Crystal & Symmetry & Case & Theory & Remark & Computed E$_{gap}$ [eV] & experimental value \\
\hline
Pb$_{2}$SnNb$_{3}$O$_{9}$ & #123 & - & DFT-PBE & - & 0.0 & - \\
Ga$_{2}$Al$_{2}$Sb$_{3}$P & #156 & - & DFT-PBE & doubtful: so small a gap may close between the k-points & 0.0 & - \\
rutile TiO$_{2}$ & #136 & +2% strain applied along the [100] axis & HSEsol & - & 3.3 & unstrained TiO2 (rutile, P42/mnm): band gap = 3.05 eV (approximate) \\
BiSbS$_{3}$ & - & isolated sheet & DFT-PBEsol & - & 0.8 & - \\
TaNbN$_{2}$ & #174 & +3% biaxial (0001) strain at constant perpendicular cell length & DFT-PBEsol & - & 0.0 & - \\
HfZrTi$_{2}$O$_{8}$ & #38 & - & DFT-PBE & - & 2.4 & - \\
Ba$_{2}$Hf$_{2}$SiCl$_{5}$ & #71 & - & vdW-DF2 & doubtful: it relaxed to a cell whose proportions differ from the given one's by over 8% & 0.0 & - \\
Mg$_{2}$SnGeN$_{4}$ & #7 & +1.5% isotropic strain within the (100) plane & HSE06@PBE & - & 2.6 & - \\
WMoTe$_{4}$ & #164 & +0.75% isotropic strain within the (0001) plane & DFT (LDA) & - & 0.8 & - \\
Ba$_{2}$SI$_{2}$ & #72 & +1.5% strain applied along the [010] axis & HSE06@PBE & - & 3.6 & - \\
Sr$_{3}$ZrHf$_{2}$O$_{9}$ & #123 & -1.5% isotropic strain within the (001) plane & PBE0@PBE & - & 6.1 & - \\
HfIr$_{2}$ & #227 & using the HfCo$_{2}$ cell parameters & DFT (r2SCAN) & - & 0.0 & - \\